First-principles data

When a C atom (in a molecule with no bond to the surface; bonded to 3 H and C; one of 2 alike) of intact adsorbed SiH3(NEt2) on α-cristobalite SiO2(101) with 4.9 single silanols per nm² (coverage 0.61 per nm²) is calculated with PBEsol ΔSCF on r2SCAN+rVV10 geometries (remark: not checked against measurements), the core-level C 1s binding-energy shift (relative to C bonded to 3 H and C in gaseous SiH3(NEt2)) is -0.15 eV. When a C atom (bonded to 3 H and N; one of 2 alike) of intact adsorbed SiMe3(NMe2) on bare m-HfO2(001) surface (surface concentration Γ = 0.95 nm⁻²) is calculated with r2SCAN ΔSCF on r2SCAN+rVV10 geometries (remark: not checked against measurements; the surface is metastable, as it has a lower form; a bond of the surface opens), the C 1s core-electron binding energy (CEBE) relative to that of C with 3 H and one N as bonded neighbours in the free Me3SiNMe2 molecule is 0.27 eV, the ΔBE_initial(C 1s) vs. C bonded to 3 H and N in SiMe3(NMe2)(g) is 1.49 eV and the ΔBE_FS(C 1s) (final-state term, vs C bonded to 3 H and N in gas-phase Me3SiNMe2) is -1.22 eV.